Computed values

| crystal | case | functional | remark | result |
|---|---|---|---|---|
| amorphous InGaZnO₄ quenched at 270 K/ps | Zn atom (bonded to 3 O; to 4 O without the defect; 2.15 Å from the defect) at an O vacancy holding one H (charge -1; as H on metal; the missing O was bonded to 2 In and 1 Ga; nearest metals Zn at 1.5 Å, In at 1.9 Å, Zn at 2.1 Å, Zn at 2.6 Å and Ga at 3.0 Å) | HSE06 on r2SCAN geometries | such values missed their lab check; a learned potential made the glass; metals trap two of the electrons, and in HSE06 such forms are almost never as stable as charge +1; includes a lasting rearrangement of the glass; the sign means little, as η is near 1 | quadrupole coupling C_Q of ⁶⁷Zn -47.9 MHz |
| amorphous In-Ga-Zn-O (In:Ga:Zn = 1:1:4) | Zn atom (bonded to 4 O; 3.77 Å from the defect) at an O vacancy holding one H (charge +1; as H on metal; the missing O was bonded to 4 Zn; nearest metals Zn at 2.0 Å, Zn at 2.0 Å, Zn at 2.0 Å, Zn at 3.0 Å and Zn at 3.4 Å) | HSE06 on r2SCAN geometries | such values missed their lab check; a learned potential made the glass | quadrupole coupling C_Q of ⁶⁷Zn 20.8 MHz |
| amorphous In-Zn oxide (In:Zn = 1:3) | Zn atom (bonded to 4 O; 3.57 Å from the defect) at interstitial H (charge -1; as H on metal; nearest metals Zn at 1.7 Å, Zn at 1.8 Å, In at 2.7 Å, Zn at 2.7 Å and Zn at 2.9 Å) | HSE06 on r2SCAN geometries | such values missed their lab check; a learned potential made the glass; usually not the lowest form at this charge | quadrupole coupling C_Q of ⁶⁷Zn -26.6 MHz |
| amorphous In-Ga-Zn-O (In:Ga:Zn = 5:1:3) | Zn atom (bonded to 4 O; 2.89 Å from the defect) at interstitial H (charge -1; as a hydroxyl; nearest metals Zn at 2.4 Å, In at 2.6 Å, Zn at 2.6 Å, In at 2.7 Å and Zn at 2.9 Å) | LAK on r2SCAN geometries | such values missed their lab check; a learned potential made the glass; it may ionize in a larger cell; metals trap two of the electrons, and in HSE06 such forms are almost never as stable as charge +1; includes a lasting rearrangement of the glass | quadrupole coupling C_Q of ⁶⁷Zn -17.0 MHz |
| non-crystalline Ga-Zn oxide of metal composition Ga:Zn = 1:5 | Zn atom (neighbours O at 1.92, 1.97 and 2.00 Å; H at 1.67 Å; nearest metal Zn at 2.97 Å; 1.67 Å from the defect) at an O vacancy holding one H (charge +1; as H on metal; the missing O was bonded to 4 Zn; nearest metals Zn at 1.7 Å, Zn at 2.1 Å, Zn at 2.8 Å, Zn at 3.2 Å and Zn at 3.6 Å) | LAK on r2SCAN geometries | such values missed their lab check; a learned potential made the glass; includes a lasting rearrangement of the glass | quadrupole coupling C_Q of ⁶⁷Zn 11.2 MHz; field-gradient asymmetry η 0.64 |
| non-crystalline Ga-Zn oxide of metal composition Ga:Zn = 1:1 | Zn atom (bonded to 4 O; 3.54 Å from the defect) at an O vacancy holding two H (charge +2; as one H on metal and a hydroxyl; the missing O was bonded to 2 Ga and 1 Zn; nearest metals Ga at 1.7 Å, Ga at 2.1 Å, Zn at 2.2 Å, Zn at 3.3 Å and Zn at 3.5 Å) | r²SCAN | such values missed their lab check; a learned potential made the glass | quadrupole coupling C_Q of ⁶⁷Zn -26.9 MHz; field-gradient asymmetry η 0.58 |
| amorphous In-Ga-Zn-O (In:Ga:Zn = 2:1:2) | Zn atom (bonded to 3 O; to 4 O without the defect; 2.59 Å from the defect) at an O vacancy holding two H (charge 0; as two H on metals; the missing O was bonded to 2 In and 2 Zn; nearest metals In at 2.2 Å, In at 2.2 Å, Zn at 2.6 Å, Zn at 3.1 Å and In at 3.7 Å) | LAK on r2SCAN geometries | such values missed their lab check; a learned potential made the glass; the sign means little, as η is near 1 | quadrupole coupling C_Q of ⁶⁷Zn 44.2 MHz |
| amorphous In-Ga-Zn-O (In:Ga:Zn = 1:3:6) | Zn atom (bonded to 4 O; 3.27 Å from the defect) at interstitial H (charge +1; as a hydroxyl; nearest metals Zn at 2.5 Å, Zn at 2.7 Å, In at 2.7 Å, Zn at 2.7 Å and Ga at 2.8 Å) | r²SCAN | such values missed their lab check; a learned potential made the glass; includes a lasting rearrangement of the glass | quadrupole coupling C_Q of ⁶⁷Zn -17.0 MHz; field-gradient asymmetry η 0.59 |